Simulation summary

At the rev-vdW-DF2//r2SCAN+rVV10 level, the reaction C-H* + RuO4 → C-(RuO4·H)* at a full inhibitor layer of butyltrihydroxysilane (bound by Si(nBu)(OH)3 → SiC4H11O3* + H*; 2.8 per nm²), less one molecule per cell, on methylated a-SiO2 (SiOCH model) with 2.8 Si-CH3 and 1.4 OH per nm² (surface cell area 1.45 nm²) (remark: not checked against measurements; one patch of a glass that a learned potential made; the slab may have a lower form) shows a saddle-point energy relative to the isolated reactants of 0.63 eV, an activation energy from the adsorbed state of 1.26 eV, a shift of the transition-state energy by the inhibitor, inhibited less uninhibited surface, each at its best site of -0.19 eV and a ΔE_rxn (separated reactants → adsorbed products) of -0.83 eV.
At the HSE06-D3(BJ)//r2SCAN+rVV10 level, the reaction Hf(NMe2)4 → HfC8H24N4(H)* (in which the surface's O-H bond parts, with what it took from the surface in brackets; Hf(NMe2)4 = tetrakis(dimethylamido)hafnium) at a full inhibitor layer of hexafluoroacetylacetone (enol) (bound by Hhfac + OH* → C5HO2F6* + H2O; 2.5 per nm²) on amorphous HfO2 surface bearing 6.7 OH groups per nm² (surface cell area 1.19 nm²) (remark: not checked against measurements; an unconfirmed saddle; one patch of a glass that a learned potential made) shows a saddle-point energy relative to the isolated reactants of 0.49 eV, an activation energy from the adsorbed state of 1.07 eV and a shift of the transition-state energy by the inhibitor, inhibited less uninhibited surface, each at its best site of 2.96 eV.
According to r2SCAN+rVV10, the reaction Si-O + HF → Si-F + H-O of one molecule with one Si-O bond in porous organosilicate glass (SiCOH) with a CH3:Si ratio of 2:3 (Si27C18O45H54 model) (site selected for a low-energy activated complex, Si–O distance 1.62 Å, first shell of 3 O and 1 C for the attacked Si and 2 Si for the leaving O, Si–O–Si = 136°) (remark: barely checked against measurements; the glass is a bond-switching model; probably about 0.2 eV too low, to judge by coupled cluster on molecules; the highest of 2 saddles) has an energy of the transition state with respect to the separated reactants (free molecule and glass) of 0.61 eV and a reaction barrier measured from the molecule's most stable state beside the bond of 1.10 eV.
At the RPBE//r2SCAN+rVV10 level, the reaction C4H9* + NH3 → C4H10 + NH2* at a full inhibitor layer of butanethiol (bound by BuSH → C4H9* + S* + ½ H2; 2.7 per nm²) on bare tungsten(110) (surface cell area 1.48 nm²) (remark: r2SCAN+rVV10 missed its lab check on layers' densities and losses) shows a saddle-point energy relative to the isolated reactants of 1.00 eV, a ΔE_rxn (separated reactants → adsorbed products) of -1.16 eV, a ΔE_rxn (separated reactants → separated products) of -1.48 eV and a product desorption energy of -0.32 eV.
According to HSE06-D3(BJ)//r2SCAN+rVV10, the reaction [C2H3O2]* + MoO2(acac)2 → acac* + [C2H3O2]MoO2(acac) (MoO2(acac)2 = bis(acetylacetonato)dioxomolybdenum) at a full inhibitor layer of acetic acid (bound by AcOH + NH2* → C2H3O2* + NH3; 4.3 per nm²), less one molecule per cell, on non-crystalline Si3N4 with 4.3 surface NH2 and 4.3 surface NH per square nanometer (surface cell area 1.16 nm²) (remark: not checked against measurements; a higher saddle may lie on the way; a structure isn't fully relaxed; from a constrained structure, not a true saddle; its edge-sharing tetrahedra may be unusually reactive; one patch of a glass that a learned potential made; the slab has a lower form) has a saddle-point energy relative to the isolated reactants of 2.56 eV.
At the r2SCAN on r2SCAN+rVV10 geometries level, the reaction Si-O + HCl → Si-Cl + H-O of one molecule with one Si-O bond in Si32P4O74 supercell representing PSG with Si/P = 8 (one typical bond, r = 1.62 Å, θ(Si–O–Si) = 141°, nearest neighbors of attacked Si: 4 O, of leaving O: 2 Si) (remark: barely checked against measurements; the glass is a bond-switching model; other bonds change too; probably about 0.2 eV too low, to judge by coupled cluster on molecules; the highest of 2 saddles) shows an energy of the transition state with respect to the separated reactants (free molecule and glass) of 1.86 eV and a reaction barrier measured from the molecule's most stable state beside the bond of 1.47 eV.
At the r2SCAN+rVV10 level, the reaction Ru(EtCp)2 → Ru(EtCp)* + EtCp* (Ru(EtCp)2 = bis(ethylcyclopentadienyl)ruthenium) at a full inhibitor layer of aniline (bound by aniline → C6H6N* + ½ H2; 2.6 per nm²) on bare molybdenum(110) (surface cell area 1.54 nm²) (remark: not checked against measurements; from a constrained structure, not a true saddle) shows a saddle-point energy relative to the isolated reactants of 6.19 eV, an activation energy from the adsorbed state of 7.00 eV and a shift of the transition-state energy by the inhibitor, inhibited less uninhibited surface, each at its best site of 8.67 eV.
According to r2SCAN+rVV10, the reaction Ru(tmm)(CO)3 → C7H5O3Ru* + H* (by C-H scission; Ru(tmm)(CO)3 = tricarbonyl(trimethylenemethane)ruthenium) at a full inhibitor layer of trimethoxy(propyl)silane (bound by Si(nPr)(OMe)3 → SiC6H15O3* + ½ H2; 1.9 per nm²) on bare ruthenium(0001) (surface cell area 1.57 nm²) (remark: not checked against measurements; an unconfirmed saddle; the inhibitors move aside, over an unknown barrier) has a saddle-point energy relative to the isolated reactants of 0.14 eV, an activation energy from the adsorbed state of 0.69 eV and a shift of the transition-state energy by the inhibitor, inhibited less uninhibited surface, each at its best site of 3.77 eV.
At the r2SCAN on r2SCAN+rVV10 geometries level, the reaction Si-O + H2 → Si-H + H-O of one molecule with one Si-O bond in SiO2 glass with six Si atoms per OH group (represented by Si36O75H6) (minimum over the sampled bonds of this type) (remark: barely checked against measurements; the glass is a bond-switching model; probably about 0.2 eV too low, to judge by coupled cluster on molecules) shows an energy of the transition state with respect to the separated reactants (free molecule and glass) of 2.12 eV.
According to rev-vdW-DF2//r2SCAN+rVV10, the reaction O-H* + WCl5 → O-WCl4* + HCl at a full inhibitor layer of bis(dimethylamino)dimethylsilane (bound by SiMe2(NMe2)2 + H* → SiC4H12N* + C2H7N; 1.8 per nm²) on amorphous Al2O3 surface bearing 7.2 OH groups per nm² (surface cell area 1.11 nm²) (remark: not checked against measurements; one patch of a glass that a learned potential made; the slab has a lower form; the top may be a constrained point on the way into the layer) has a saddle-point energy relative to the isolated reactants of -0.22 eV and a shift of the transition-state energy by the inhibitor, inhibited less uninhibited surface, each at its best site of 0.99 eV.
At the PBE0-D3(BJ) on r2SCAN+rVV10 geometries level, the reaction Si-N + NH3 → Si-NH2 + H-N of one molecule with one Si-N bond in Si44N62H26 supercell representing amorphous SiN:H with 20 at% H (attack at the Si of one SiN4 unit, 1.72 Å bond taken as typical, leaving N shared by 3 Si at 123° and 147° to this bond) (remark: barely checked against measurements; the glass is a bond-switching model; other bonds change too; probably about 0.2 eV too low, to judge by coupled cluster on molecules; the attacked bond doesn't fully break) shows an energy of the transition state with respect to the separated reactants (free molecule and glass) of 3.60 eV and a reaction barrier measured from the molecule's most stable state beside the bond of 3.91 eV.
At the rev-vdW-DF2 on r2SCAN+rVV10 geometries level, the reaction Si-O + H2 → Si-H + H-O of one molecule with one Si-O bond in organosilicate glass (SiCOH) with CH3/Si = 1 (Si22C22O33H66 model) (site selected for a low-energy activated complex, Si–O distance 1.64 Å, first shell of 2 O and 2 C for the attacked Si and 2 Si for the leaving O, Si–O–Si = 137°) (remark: barely checked against measurements; the glass is a bond-switching model; probably about 0.2 eV too low, to judge by coupled cluster on molecules) shows an energy of the transition state with respect to the separated reactants (free molecule and glass) of 2.38 eV and a reaction barrier measured from the molecule's most stable state beside the bond of 2.40 eV.
According to rev-vdW-DF2//r2SCAN+rVV10, the reaction O-[C6H11]* + MoO2Cl2 → O-MoOCl2(O[C6H11])* at a full inhibitor layer of 3-hexyne (bound by hexyne + H* → C6H11*; 2.7 per nm²), less one molecule per cell, on amorphous TiO2 surface bearing 4.1 OH groups per nm² (surface cell area 1.46 nm²) (remark: not checked against measurements; its electronic state is in doubt; one patch of a glass that a learned potential made) has a saddle-point energy relative to the isolated reactants of 0.86 eV and an activation energy from the adsorbed state of 1.59 eV.
At the ωB97M-V//r2SCAN+rVV10 with a CCSD(T) cluster correction level, the reaction Si-H* + SiH4 → Si-SiH3* + H2 on Si(100)-2×1:H, with a single H on every dimer atom (surface cell area 1.18 nm²) (remark: r2SCAN+rVV10 missed its lab check on barriers) shows a saddle-point energy relative to the isolated reactants of 2.67 eV.
At the r2SCAN+rVV10 level, the reaction Hf(NMe2)4 → C8H23HfN4* + H* (by C-H scission; Hf(NMe2)4 = tetrakis(dimethylamido)hafnium) at a full inhibitor layer of pyridine (bound by pyridine → C5H4N* + ½ H2; 4.7 per nm²), less one molecule per cell, on bare copper(111) (surface cell area 1.48 nm²) (remark: not checked against measurements; from a constrained structure, not a true saddle) shows a saddle-point energy relative to the isolated reactants of 0.41 eV and an activation energy from the adsorbed state of 1.39 eV.
According to optB88-vdW//r2SCAN+rVV10, the reaction [C2H3O2]* + MoCp2H2 → H* + [C2H3O2]MoH(C5H5)2* (MoCp2H2 = bis(cyclopentadienyl)dihydridomolybdenum) at a full inhibitor layer of acetic acid (bound by AcOH → C2H3O2* + ½ H2; 5.6 per nm²), less one molecule per cell, on bare TiN(100) surface (surface cell area 1.78 nm²) (remark: not checked against measurements; from a constrained structure, not a true saddle; the constraint may raise the top) has a saddle-point energy relative to the isolated reactants of 2.23 eV and an activation energy from the adsorbed state of 3.54 eV.